crystal & system & method & remark & base-10 logarithm of the first-order rate constant in s⁻¹ for reaction of the adsorbed reactant at 25 °C & base-10 logarithm of the first-order rate constant in s⁻¹ for reaction of the adsorbed reactant at 250 °C & base-10 logarithm of the first-order rate constant in s⁻¹ for reaction of the adsorbed reactant at 600 °C \\
\hline
NH₂/NH-terminated β-Si₃N₄(0001) (6.0 NH₂/nm², 6.0 NH/nm²) & etch step (*N)2(*NH)SiF + HF(g) + H2O(g) → (*N)2SiF2···*NH2 + H2O(g) (HF adding across the Si-N back bond (to *NH), with H2O as the proton's relay; biaxially strained by -4%), periodic slab with a lateral area of 1.38 nm² & transition-state theory on HSE06-D3(BJ)//r²SCAN+rVV10 with a CCSD(T) cluster correction & r2SCAN+rVV10 missed its lab check on barriers; other bonds change too; the products lie above the transition state & -17.8 & -4.9 & 1.9 \\
α-cristobalite SiO2(101) with 4.9 single silanols per nm² & etch step (*O)3Si(CH3) + HF(g) + H2O(g) → (*O)3SiF + CH4(g) + H2O(g) (HF replacing CH3, with H2O as the proton's relay), 1.63 nm² cell & transition-state theory on RPBE//r²SCAN+rVV10 & r2SCAN+rVV10 missed its lab check on barriers; a higher saddle may lie on the way; a lower path may exist; other bonds change too & -29.0 & -11.6 & -2.3 \\
slab of Ge(110) whose top-layer atoms are each capped with one H & etch step (*Ge)(*GeH)GeF2 + HF(g) + HF(g) → (*GeH)GeF3 + *GeH + HF(g) (HF breaking the Ge-Ge back bond, with a second HF as the proton's relay; once the site has reacted with 1 HF), periodic slab with a lateral area of 1.36 nm² & transition-state theory on r²SCAN+rVV10 & this method missed its lab check on barriers; a higher saddle may lie on the way; the relay never takes the proton & -13.8 & -2.5 & 3.6 \\